Calculated properties

Within GGA-PBE, the (101̄0) NiZnSn₂ surface [P3̄m1] (slab thickness = 3.6 Å) is found to have a computed energy gap of 0.00 eV.

Within PBE+D3(BJ), an ultrathin sheet of WSTe [R3m] (2 ML) (remark: doubtful) is found to have a CBM depth below vacuum of 3.01 eV.